Simulation summary

According to rev-vdW-DF2, CH3C(CH2)(CH3)N on Si-terminated Mo5Si3(110) has a shortest adsorbate-to-substrate C–Si bond distance of 1.96 Å, a shortest adsorbate-to-substrate N–Si bond distance of 1.83 Å, a shortest adsorbate-to-substrate N–Mo bond distance of 2.12 Å, a longest carbon-carbon bond length in the adsorbate of 1.58 Å and a C-N bond length of the adsorbed species of 1.51 Å.

At the HSE06 on r2SCAN+rVV10 geometries level, wurtzite Al0.67Sc0.33N with Ga on 16.7% of the cation sites ((0001) film at 0% biaxial strain, one quasi-random Al24Sc16Ga8N48 cell, uniform polarization reversal through the layered hexagonal structure) shows a calculated band gap (at the transition state) of 2.7 eV.

At the HSE06 on r2SCAN geometries level, R3m InGaZnO4 with 11.1% of the Ga atoms replaced by Ge (1.4×10²¹ cm⁻³) (non-SOC calculation, crystal with distinct Ga and Zn layers, ordered array of charge-neutral dopants, undoped lattice constants from r2SCAN) (remark: not checked against measurements) shows a height of the Fermi level above the conduction band bottom in the undoped crystal with the same free-electron density and a uniform neutralising background of 1.374 eV.

At the r2SCAN+rVV10 with HSE06 band edges level, substitutional K on the W site in 2H-WSe2 (P63/mmc) (μi = μi(pure element) for every species) (remark: not checked against measurements) shows a defect formation energy with EF halfway between the VBM and CBM of 5.19 eV and a lowest-formation-energy charge state at midgap of -1 e.

At the r²SCAN level, a Zn atom (neighbours O at 1.91, 1.91, 1.95 and 2.48 Å; nearest metal Ga at 3.02 Å; 4.51 Å from the defect) at an O vacancy (charge +1; the missing O was bonded to 3 Ga; nearest metals Ga at 1.7 Å, Ga at 1.8 Å, Ga at 2.3 Å, Ga at 3.4 Å and Ga at 3.4 Å) in Ga-Zn-O in the amorphous phase (Ga:Zn at. ratio 5:1) (remark: not checked against measurements; a learned potential made the glass; the isotropic part lacks core polarization; this form is never the stable one in HSE06) shows an isotropic HFCC of ⁶⁷Zn of 12.0 MHz, a principal ⁶⁷Zn hyperfine coupling constant of smallest magnitude of 10.7 MHz, an intermediate-magnitude principal value of the ⁶⁷Zn hyperfine tensor of 11.9 MHz and a largest-magnitude principal value of the ⁶⁷Zn hyperfine tensor of 13.4 MHz.

According to RPBE//rev-vdW-DF2, the dissociation of adsorbed SiH4 into adsorbed SiH3 and H on (CH3)3CN-precovered Mo(110) (1.7 (CH3)3CN per nm²) (slab cell with a surface area of 1.75 nm²) (remark: an adsorbed state may be short-lived; no saddle was found on the path; the top lies below the separated reactants or products) has an energy of the highest point on the proposed reaction path with respect to the isolated adsorbed products of 0.36 eV.

At the B2GP-PLYP-D3(BJ)//ωB97X-D3(BJ) level, the I⁺ + Sb + 2e⁻ channel in the electron ionization of gas-phase SbI (remark: not checked against measurements) shows a reaction threshold energy from thermochemistry at 0 K of 12.36 eV.

According to ωB97M-V/SMD//B3LYP-D4, the second transition state in the aqueous oxidation of the Si-Si bond of Si(SiH3)(OH)F-SiH3 (a cluster model of silicon) by peracetic acid (3 further explicit waters, etchant at 1 mol/L, multistep oxidation; at this point: Si-O forms, Si-Si breaks and O-O breaks) has a Wiberg index of the scissile Si–Si bond to the leaving group of 0.74, a charge of the central Si in Knizia's intrinsic atomic orbital scheme of 1.19 e and an IAO atomic charge on the departing Si atom of 0.34 e.

At the HSE06 level, V_O with 2 N substituting for 2 adjacent O, near the amorphous Al2O3/amorphous In3GaZn2O8 interface (within non-crystalline In3GaZn2O8, 0.4 Å from interface no. 1) (remark: one site in one model; this method missed its lab check) shows an isotropic N-14 hyperfine coupling constant of the atom with the largest spin density, charge state +3 of 30.4 MHz.

At the r2SCAN+rVV10 level, an inhibitor layer of butylamine (bound by BuNH2 + OH* → C4H10N* + H2O) on amorphous Al2O3 with 7.2 OH per nm² (1.11 nm² cell, 0.9 molecules per nm²) (remark: one patch of a glass that a learned potential made; some protons have moved; the slab has a lower form) shows a HOMO level of the slab relative to vacuum of -6.05 eV and a lowest unoccupied state of the slab, referenced to vacuum of -1.65 eV.

According to harmonic transition-state theory on r2SCAN+rVV10//rev-vdW-DF2, the reaction N2* → 2 N* on Rh(111) precovered with 11.9 F per nm² (1.01 nm² cell) (remark: the same calculation in rev-vdW-DF2 missed its lab check on clean surfaces' barriers; the layer rearranges into a higher form than its reference, and a lower one may exist; the slab's lower magnetic state isn't used) has a log10 of the forward rate coefficient in s⁻¹ at 200 °C of -36.1, a log10 of the forward rate coefficient in s⁻¹ at 300 °C of -27.8, a log10 of the forward rate coefficient in s⁻¹ at 400 °C of -21.9, a log10 of the reverse rate coefficient in s⁻¹ per surface site at 300 °C, for unit coverages of the reacting species of -14.1 and a log10 of the reactive sticking coefficient at 300 °C, neglecting site blocking by the layer of -38.3.

At the rev-vdW-DF2 level, SiH2I2 adsorbed on Si-terminated PtSi(011) (axes b < a < c) shows a ΔE_ZPE,ads of 0.01 eV, a net adsorbate charge (Bader partitioning of the electron density) of 0.10 e, a Δφ on adsorption at 1.58 nm² per adsorbate of -0.42 eV and a highest adsorbate normal-mode frequency (harmonic approximation) of 2189 cm^-1.

According to PBEsol, Au on a lattice site in α-Co (remark: the same calculation in RPBE missed its lab check) has a defect relaxation volume of 7.2 Å³, a biaxial strain coefficient of the formation energy, (001) plane, tensile strain positive of -166 meV/% and a strain derivative of the defect formation energy under uniaxial tension along [100] of -49 meV/%.

According to LDA, Al0.75Sc0.25N (wurtzite), Lu content 12.5% of cation sites (stress-free, Al30Sc12Lu6N48 SQS supercell, one configuration) (remark: not checked against measurements) has an a lattice parameter of 3.292 Å and a cell length c of 4.924 Å.

According to r2SCAN+rVV10//rev-vdW-DF2, Al(Me-amd)(CH3)2 adsorbed on Al-terminated RuAl(100) (Me-amd: N,N'-dimethylacetamidinate) (remark: the same calculation in rev-vdW-DF2 missed its lab check) has an adsorption energy E_ads (negative = bound) of -1.91 eV and an E_form using solid Al and CH4, NH3 and H2 gases as references of 3.35 eV.

At the r2SCAN with semicore states level, a Zn atom (bonded to 4 O at 1.93 to 2.06 Å) in amorphous indium gallium zinc oxide with an atomic ratio of In:Ga:Zn = 1:1:2 (no defects, quench #5) (remark: such values missed their lab check; a learned potential made the glass) shows a ⁶⁷Zn quadrupolar coupling constant C_Q of 17.0 MHz.

According to r2SCAN-D4//ωB97X-D3(BJ), gas-phase negative ion formation via e⁻ + NbCl4(NCO) → NbCl3(NCO)⁻ + Cl (remark: not checked against measurements) has a reaction threshold energy from thermochemistry at 0 K of 0.81 eV.

At the r2SCAN+rVV10 level, a freestanding Hf0.5Zr0.5O2 membrane with (111) faces and 5 cation layers, derived from the polar oIII polymorph (Pca2_1) (peroxide-forming O adatoms at a coverage of 4 per 45 Å² on each side, polar axis along [001], Hf and Zr on alternating planes) (remark: the same calculation in HSE06 missed its lab check; the k-mesh can miss a band edge) shows an ionisation energy I from bulk Ev at the surface with positive bound charge of 7.47 eV and an ionisation energy I from bulk Ev at the surface with negative bound charge of 8.58 eV.

According to B2GP-PLYP-D3(BJ)//ωB97X-D3(BJ), the gas-phase dissociative ionization e⁻ + n-C4H10 → nPr⁺ (rearranged) + CH3 + 2 e⁻ (parent molecule: butane) (remark: this method's mean absolute error is over its lab check's limit) has a reaction threshold energy from thermochemistry at 0 K of 10.84 eV.

According to r²SCAN, an O atom (bonded to 3 Ga; 3.08 Å from the defect) at an O vacancy holding one H (charge +1; as H on metal; the missing O was bonded to 3 Ga; nearest metals Ga at 1.7 Å, Ga at 2.5 Å, Ga at 2.6 Å, Ga at 3.6 Å and Ga at 3.6 Å) in amorphous Ga2O3 (remark: not checked against measurements; a learned potential made the glass; includes a lasting rearrangement of the glass; without the cell's charged background, about 0.2 eV higher per unit of positive charge; with the core hole its sign may differ) has an initial-state oxygen 1s core-electron binding energy minus its mean value in the film without defects of -0.21 eV and an initial-state ΔBE(O 1s) vs. the same atom without the defect of -0.01 eV.

At the r²SCAN level, the recoil ejection of Cl from the surface of initially bare monoclinic HfO2(-111), then modified (added HCl: 3.1 per nm²) (topmost Cl, bonded to 1 surface Hf atom, initial velocity along the outward normal, 1.31 nm² supercell, T = 0 K) shows a length of the Cl-Hf bond anchoring it to the surface prior to recoil of 2.49 Å, a pre-kick Bader charge of the kicked Cl of -0.71 e and an average QTAIM charge of the Hf atoms directly bonded to it before the impulse of 2.62 e.

At the r2SCAN+rVV10 level, a Cu adatom on Ni(100) (remark: this method missed its lab check on metal adatoms) shows an energy change on adsorbing an isolated atom on the surface (negative if bound) of -3.733 eV.

According to LAK on r2SCAN geometries, an O atom (neighbours Zn at 2.01 Å (which has 4 O), In at 2.09 Å (3 O), In at 2.19 Å (5 O), In at 2.40 Å (6 O); 4.26 Å from the defect) at an O vacancy (charge +1; the missing O was bonded to 1 In and 3 Zn; nearest metals Zn at 1.9 Å, Zn at 2.4 Å, In at 2.4 Å, Zn at 2.5 Å and In at 3.3 Å) in amorphous In-Zn oxide (In:Zn = 2:1) (remark: not checked against measurements; a learned potential made the glass; this form is never the stable one in HSE06) has a ¹⁷O isotropic hyperfine coupling constant of -37.2 MHz, a ¹⁷O hyperfine coupling Axx (smallest-magnitude principal value) of -26.0 MHz, a ¹⁷O HFC tensor principal value of intermediate magnitude of -26.6 MHz and an oxygen-17 principal hyperfine parameter A of largest magnitude of -58.8 MHz.

At the rev-vdW-DF2 level, the reaction CH3C(C)C(CH3)CHO* + O* → CH3C(C)C(CH3)CO* + OH* on Ru(10-15) (remark: not checked against measurements) shows a reaction energy at infinite separation of the adsorbed species of -0.05 eV.